DFT results

Within r2SCAN, In1 Pd1 Zn11 [C2/m, monoclinic] is found to have a ⟨V<sub>Bader</sub>⟩(Pd) of 18.1 Å^3, a ⟨V<sub>Bader</sub>⟩(Zn) of 14.7 Å^3 and a ⟨V<sub>Bader</sub>⟩(In) of 22.1 Å^3. Within r2SCAN, Fe1 Sn1 [Pmma, orthorhombic] is found to have a ⟨V<sub>Bader</sub>⟩(Fe) of 13.1 Å^3 and a ⟨V<sub>Bader</sub>⟩(Sn) of 23.9 Å^3. Within r2SCAN, ZrPtAuZn [F-43m] is found to have a ⟨V<sub>Bader</sub>⟩(Zr) of 12.6 Å^3, a ⟨V<sub>Bader</sub>⟩(Pt) of 22.4 Å^3, a ⟨V<sub>Bader</sub>⟩(Au) of 21.3 Å^3 and a ⟨V<sub>Bader</sub>⟩(Zn) of 12.5 Å^3. Ca2 Co1 O4 [Immm, orthorhombic] was studied in r2SCAN+U, where its ⟨V<sub>Bader</sub>⟩(Ca) equals 11.5 Å^3, its ⟨V<sub>Bader</sub>⟩(Co) equals 6.3 Å^3 and its ⟨V<sub>Bader</sub>⟩(O) equals 12.6 Å^3. Within r2SCAN, Co1 Rh2 Te4 [C2/m, monoclinic] is found to have a ⟨V<sub>Bader</sub>⟩(Co) of 12.3 Å^3, a ⟨V<sub>Bader</sub>⟩(Rh) of 17.6 Å^3 and a ⟨V<sub>Bader</sub>⟩(Te) of 26.7 Å^3. C3 Mo4 Si3 Y2 [C2/c, monoclinic] was studied in r2SCAN, where its ⟨V<sub>Bader</sub>⟩(Y) equals 13.7 Å^3, its ⟨V<sub>Bader</sub>⟩(Mo) equals 13.7 Å^3, its ⟨V<sub>Bader</sub>⟩(Si) equals 18.4 Å^3 and its ⟨V<sub>Bader</sub>⟩(C) equals 10.7 Å^3. La12 Ni6 Sn1 [Im-3, cubic] was studied in r2SCAN, where its ⟨V<sub>Bader</sub>⟩(La) equals 28.6 Å^3, its ⟨V<sub>Bader</sub>⟩(Ni) equals 23.0 Å^3 and its ⟨V<sub>Bader</sub>⟩(Sn) equals 47.4 Å^3. H1 Mn1 O3 P1 [P2<sub>1</sub>/c, monoclinic] was studied in r2SCAN+U, where its ⟨V<sub>Bader</sub>⟩(Mn) equals 10.8 Å^3, its ⟨V<sub>Bader</sub>⟩(H) equals 9.7 Å^3, its ⟨V<sub>Bader</sub>⟩(P) equals 3.6 Å^3 and its ⟨V<sub>Bader</sub>⟩(O) equals 15.6 Å^3.